Q: What does r2SCAN give for Li2CeCu2S4 (lithium cerium copper sulfide) (C2/m, no. 12)?
A: The hole eff. mass (b direction) is 0.53 m_0, the hole effective mass at 12° from the normal to the ab plane is 14 m_0 and the m<sub>h</sub>* (12° from a) is 40 m_0.